| crystal | case | functional | remark | Ga 1s XPS binding energy shift (initial-state approximation) referenced to the mean of all Ga sites in the defect-free film [eV] | change in the atom's initial-state Ga 1s binding energy on introducing the defect [eV] |
|---|---|---|---|---|---|
| a-In-Ga-O (cation ratio In:Ga = 1:5) | Ga atom (bonded to 4 O; 3.92 Å from the defect) at interstitial H (charge -1; as H on metal; nearest metals Ga at 1.7 Å, Ga at 1.8 Å, Ga at 2.7 Å, Ga at 3.2 Å and Ga at 3.2 Å) | DFT-r2SCAN | not checked against measurements; a learned potential made the glass; usually not the lowest form at this charge; without the cell's charged background, about 0.2 eV higher per unit of positive charge; with the core hole its sign may differ | -0.33 | -0.10 |
| amorphous InGaZnO$_{4}$ generated with a cooling rate of 3 K/ps | Ga atom (bonded to 4 O; 3.91 Å from the defect) at an O vacancy holding two H (charge +2; as one H on metal and a hydroxyl; the missing O was bonded to 2 In and 2 Zn; nearest metals In at 2.1 Å, In at 2.1 Å, Zn at 2.2 Å, Zn at 2.5 Å and Ga at 3.4 Å) | DFT-r2SCAN | not checked against measurements; a learned potential made the glass; without the cell's charged background, about 0.2 eV higher per unit of positive charge; with the core hole its sign may differ | 0.05 | 0.08 |
| In-Ga-Zn oxide (amorphous, 1:2:1 metal atomic ratio) | Ga atom (bonded to 5 O; 2.79 Å from the defect) at an O vacancy (charge +2; the missing O was bonded to 1 In, 1 Ga and 1 Zn; nearest metals Zn at 2.4 Å, Ga at 2.8 Å, In at 2.9 Å, Ga at 3.1 Å and Ga at 3.2 Å) | DFT-r2SCAN | not checked against measurements; a learned potential made the glass; without the cell's charged background, about 0.2 eV higher per unit of positive charge; with the core hole its sign may differ | 0.46 | 0.19 |
| a-Ga-Zn-O (cation ratio Ga:Zn = 2:1) | Ga atom (bonded to 4 O; 3.69 Å from the defect) at interstitial H (charge -1; as H on metal; nearest metals Ga at 1.6 Å, Zn at 1.8 Å, Ga at 2.9 Å, Ga at 3.2 Å and Zn at 3.2 Å) | DFT-r2SCAN | not checked against measurements; a learned potential made the glass; usually not the lowest form at this charge; without the cell's charged background, about 0.2 eV higher per unit of positive charge; with the core hole its sign may differ | -0.41 | -0.30 |
| In-Ga-Zn oxide (amorphous, 1:4:1 metal atomic ratio) | Ga atom (bonded to 4 O; 3.33 Å from the defect) at an O vacancy holding one H (charge +1; as H on metal; the missing O was bonded to 3 Ga and 1 Zn; nearest metals Ga at 1.8 Å, Ga at 2.0 Å, Ga at 2.4 Å, Zn at 2.6 Å and Ga at 3.6 Å) | DFT-r2SCAN | not checked against measurements; a learned potential made the glass; without the cell's charged background, about 0.2 eV higher per unit of positive charge; with the core hole its sign may differ | -0.42 | 0.09 |
| amorphous Ga2O3 | Ga atom (bonded to 5 O; 2.70 Å from the defect) at interstitial H (charge -1; as a hydroxyl; nearest metals Ga at 2.4 Å, Ga at 2.5 Å, Ga at 2.7 Å, Ga at 2.9 Å and Ga at 3.2 Å) | DFT-r2SCAN | not checked against measurements; a learned potential made the glass; metals trap two of the electrons; includes a lasting rearrangement of the glass; without the cell's charged background, about 0.2 eV higher per unit of positive charge; with the core hole its sign may differ | 0.13 | -0.30 |
| In-Ga-Zn oxide (amorphous, 2:3:1 metal atomic ratio) | Ga atom (bonded to 5 O; 3.28 Å from the defect) at an O vacancy (charge 0; the missing O was bonded to 2 In and 1 Ga; nearest metals Ga at 1.5 Å, In at 2.4 Å, In at 2.5 Å, Zn at 2.9 Å and Ga at 2.9 Å) | DFT-r2SCAN | not checked against measurements; a learned potential made the glass; with the core hole its sign may differ | -0.31 | -0.03 |
| a-Ga-Zn-O (cation ratio Ga:Zn = 5:1) | Ga atom (bonded to 4 O; to 5 O without the defect; 3.47 Å from the defect) at two interstitial H from a split H2 (charge 0; as one H on metal and a hydroxyl; the metals nearest to either H are Ga at 1.6 Å, Ga at 2.4 Å, Ga at 2.5 Å, Zn at 2.8 Å and Ga at 3.0 Å) | DFT-r2SCAN | not checked against measurements; a learned potential made the glass; with the core hole its sign may differ | 0.00 | -0.09 |
| a-In-Ga-O (cation ratio In:Ga = 1:2) | Ga atom (bonded to 5 O; 3.85 Å from the defect) at an O vacancy (charge +2; the missing O was bonded to 2 In and 1 Ga; nearest metals Ga at 2.1 Å, In at 2.2 Å, In at 2.4 Å, Ga at 2.9 Å and Ga at 3.4 Å) | DFT-r2SCAN | not checked against measurements; a learned potential made the glass; without the cell's charged background, about 0.2 eV higher per unit of positive charge; with the core hole its sign may differ | -0.07 | 0.09 |